Simulation summary

scheelite-type LuVO<sub>4</sub> by HSE06 => calculated bandgap 4.14 eV; vs observed: LuVO4 (I41/amd): band gap 3.8 eV (single crystal)
ordered Cd<sub>0.25</sub>Zn<sub>0.75</sub>O in P-4m2, -2.25% (001) biaxial strain by PBEsol => strain energy E<sub>s</sub> 3.580 meV per atom, mean in-plane normal stress in the tension-positive convention -1.992 GPa
Cs<sub>2</sub>KMoCl<sub>6</sub> in Fm-3m by HSE06 => ν (Hill average) 0.301, aggregate compressional wave velocity V<sub>P</sub> 3.072 km s⁻¹, S-wave velocity of the polycrystalline material 1.640 km s⁻¹, θ<sub>D</sub> from the mean sound velocity 170.9 K
ZrPd<sub>2</sub>Cu in I4/mmm, -4.5% (110) biaxial strain by MS2 => density of states N(E) averaged over approximately E<sub>F</sub> ± 0.2 eV 0.407 states/eV per atom, Fermi-surface average of v<sub>F</sub> 4.834 10⁵ m/s
PtNi2Ge4 in R-3m, -1.2% biaxial strain in the (0001) plane by HSE06 => volume 14.9 Å³ per atom
C<sub>2</sub>H<sub>6</sub>Zn in P2<sub>1</sub>/c, cell parameters taken from C<sub>2</sub>H<sub>6</sub>Hg by DD-r2SCANH => calculated bandgap 7.14 eV
Ca<sub>2</sub>CuF<sub>8</sub> in C2/m by PBEsol+U => largest local spin magnetic moment μ<sub>spin</sub> 0.658 μ_B
Rb<sub>4</sub>MoS<sub>4</sub> in P-43m, +1.2% shear deformation between [110] and [001] by HSE06@PBE => largest local spin magnetic moment μ<sub>spin</sub> 1.348 μ_B
BaO<sub>4</sub> in P2/m, cell parameters taken from SrO<sub>4</sub> by r2SCAN => mean nearest-neighbour (NN) spacing 1.604 angstrom, mean Ba-site bond distance (CN = 10) 2.601 angstrom
NbC in P-6m2, +0.8% uniaxial strain parallel to [0001] by HSE06 => density of states N(E) averaged over approximately E<sub>F</sub> ± 0.2 eV 0.609 states/eV per atom
C<sub>12</sub>H<sub>10</sub>N<sub>2</sub>Te<sub>2</sub> in P1, 3 GPa by HISS => calculated smallest valence-to-conduction band gap at the same k-point 2.514 eV
Co<sub>2</sub>Pt<sub>3</sub>Pd<sub>2</sub> in C2/m, ISPIN = 1 by PBEsol => density of states N(E) averaged over approximately E<sub>F</sub> ± 0.4 eV 1.956 states/eV per atom